Computed values

According to r2SCAN+rVV10, La/Ge co-doped Hf0.5Zr0.5O2 (6.25/3.12 cat.%, antipolar o-phase, Pbca) with 1.56% of its O sites vacant for charge balance (unstressed, disorder represented by a single Zr15Hf14La2GeO63 quasirandom cell) has an effective coordination of Ge atoms of 5.2, a mean bond distance of Ge to its bonded neighbours of 1.906 Å, an effective coordination of O atoms of 3.3 and a mean bond distance of O to its bonded neighbours of 2.131 Å.